First-principles data

NiFe2O4 (Imma), (130) surface; r2SCAN+U (remark: may be polar); specific surface energy 1.49 J/m2
calcium platinum silicide (Ca5PtSi2) (No. 140), (321) facet; DFT (PBEsol); work function φ 3.00 eV
LaAu3O6 (P21/c); DFT (r2SCAN); net magnetization 0.00 μB per atom
L21 Mn2TiAl; DFT (r2SCAN); net magnetization 1.07 μB per atom
Tm4FeSbO10 (Pm); r2SCAN+U; spin-spiral stabilization energy relative to the most stable collinear configuration 2.2 meV per magnetic atom; spin-spiral rotation angle per unit length 221 ° per nm; spin-spiral period length 2π/q 16 angstrom; angle away from parallel or antiparallel alignment for the spiral's nearest rotating spins 77 °
radium rhodium copper hydride (RaRhCuH6) (No. 19); DFT (r2SCAN); ρ 6.58 g/cm3; energy above the convex hull of competing phases -1 meV atom⁻¹; atomisation energy per atom 3.11 eV/atom
copper aluminum sulfide (CuAl2S4) (No. 227); DFT (r2SCAN) (remark: the magnetic order is undecided); maximum on-site magnetic moment 0.15 Bohr magnetons; magnetization 0.00 T; magnitude of the spin polarisation P at the Fermi energy 0.00 %; energy of the lowest non-ferromagnetic order relative to the ferromagnetic state -1 meV per magnetic atom
copper silicide (Cu5Si3) (No. 11); DFT (r2SCAN); ρ 6.11 g/cm3; energy above the convex hull of competing phases 57 meV atom⁻¹; atomisation energy per atom 4.19 eV/atom; DOS(EF) 0.22 per eV per atom